Computed values

crystal & symmetry & case & functional & remark & result & experiment \\
\hline
In5N2As3 & R3m & - & DFT (r2SCAN) & - & density 5.998 g/cm³; mean distance to the nearest neighbour 2.378 Å; lattice constant a 3.992 Å; lattice constant c 49.75 Å; mean distance from the In site to its first shell of neighbours 2.472 Å & - \\
VFe intermetallic & P4/mmm & - & DFT (r2SCAN) & doubtful & density 6.997 g/cm³; mean distance to the nearest neighbour 2.544 Å; lattice constant a 2.934 Å; lattice constant c 2.943 Å; mean distance from the Fe site to its 12 nearest neighbours 2.674 Å & - \\
yttrium pyrosilicate (Y2Si2O7) & Fd-3m & +0.5% axial strain in the [110] direction & DFT (r2SCAN) & - & density 5.154 g/cm³; mean distance to the nearest neighbour 1.896 Å; shortest distance from Y to its first shell of neighbours 2.083 Å; longest distance from Y to its first shell of neighbours 2.085 Å; mean transverse strain -0.127 % & unstrained Y2Si2O7 (phase not stated): density 4.06 g/cm³ \\
copper tin zinc oxide (CuSnZn2O4) & P2/m & - & DFT (r2SCAN) & - & density 6.054 g/cm³; mean distance to the nearest neighbour 1.949 Å; lattice constant a 5.482 Å; lattice constant b 3.178 Å; lattice constant c 6.191 Å; β of the conventional cell 106.5 ° & - \\
magnesium polonide (MgPo) & F-43m & - & DFT (r2SCAN) & - & density 5.253 g/cm³; mean distance to the nearest neighbour 2.882 Å; lattice constant a 6.657 Å; mean distance from the Mg site to its 4 nearest neighbours 2.882 Å & MgPo (NiAs type, P63/mmc): density 6.7 g/cm³ (calculated from lattice parameters) \\
WMoS2Se2 & R3m & - & r2SCAN+D3(BJ) & - & density 7.278 g/cm³; mean distance to the nearest neighbour 2.447 Å; lattice constant a 3.236 Å; lattice constant c 37.88 Å; mean distance from the W site to its 6 nearest neighbours 2.469 Å & - \\
Mo2Ru intermetallic & I4/mmm & - & DFT (r2SCAN) & - & density 10.67 g/cm³; mean distance to the nearest neighbour 2.672 Å; lattice constant a 3.138 Å; lattice constant c 9.258 Å; mean distance from the Mo site to its 14 nearest neighbours 2.877 Å & - \\
VTa2TiN4 & P3m1 & - & DFT (r2SCAN) & - & density 10.69 g/cm³; mean distance to the nearest neighbour 2.155 Å; lattice constant a 2.885 Å; lattice constant c 11.14 Å; mean distance from the Ta site to its first shell of neighbours 2.223 Å & - \\
HfV4Mo & Cmmm & - & DFT (r2SCAN) & - & density 8.787 g/cm³; mean distance to the nearest neighbour 2.550 Å; lattice constant a 4.445 Å; lattice constant b 13.05 Å; lattice constant c 3.115 Å; mean distance from the Hf site to its 14 nearest neighbours 2.932 Å & - \\
B2 CoFe & Pm-3m & - & DFT-PBEsol & - & density 8.581 g/cm³; mean distance to the nearest neighbour 2.434 Å; lattice constant a 2.811 Å; shortest distance from Co to another atom 2.434 Å & density 8.23 g/cm³ (wairauite, calculated from X-ray cell), a = 2.857 Å (CsCl type) \\
Pb3ZnSTe3 & R3m & - & DFT-PBEsol & - & density 6.496 g/cm³; mean distance to the nearest neighbour 2.639 Å; lattice constant a 8.604 Å; lattice constant c 13.18 Å; mean distance from the Pb site to its 4 nearest neighbours 3.045 Å & - \\
C4H5I3O3 & P-1 & at 6 GPa & HSE06+D3 & - & density 4.306 g/cm³; mean distance to the nearest neighbour 1.341 Å; mean distance from the I site to its first shell of neighbours 2.130 Å & - \\